Formula  Functional  Shortest bond from adsorbate Cu to surface Al [Å]  Shortest bond from adsorbate C to surface Al [Å]  Cu-P bond length within the adsorbate [Å]  Longest C-P bond length within the adsorbate [Å]  Longest C-C bond length within the adsorbate [Å]  Cu-C bond length within the adsorbate [Å]
Cu(P(CH3)3)Cp adsorbed on Al-terminated θ-CuAl2(001)  rev-vdW-DF2  2.46  2.22  2.30  1.84  1.46  2.34